Compound	Space group	Case	Method	Remark	Result
Fe2RhCo	P4/mmm	-	PBEsol	-	elastic constant C12 175.7 GPa; elastic constant C13 194.8 GPa; elastic constant C33 279.9 GPa; elastic constant C44 136.1 GPa; largest spin moment on one atom 2.906 μB; Poisson's ratio (Hill average) 0.320
Li2BrCl	No. 74	I_Br (site 1 of 2), 1 in 8	LDA (VWN)	-	calculated widest gap near the Fermi level 4.436 eV; calculated gap between filled and empty levels 4.436 eV
GaAlB2N4	No. 156	-	LDA	-	energy of formation -1.07 eV per atom
wurtzite SiGe	P63mc	(11-20) surface, 5.9 Å film, hydrogen-capped	LDA	doubtful: it includes the strain energy of another functional's geometry	surface energy relative to the bulk and H2 molecules 0.111 J/m²
CSiO4	P321	-	HSE06	-	calculated band gap 7.66 eV
(0001) alpha-quartz GeO2 surface	-	9.6 Å film	PBE	-	surface energy 0.50 J/m²
LuPtIn	P-62m	-	LAK	-	density of states within about 0.4 eV of the Fermi level 0.525 states/eV per atom
IrNi7Ge2Si6	No. 6	Si_i⁰, 32-atom cell, from the pure elements	r2SCAN	doubtful: it includes the strain energy of another functional's geometry	defect formation energy 2.31 eV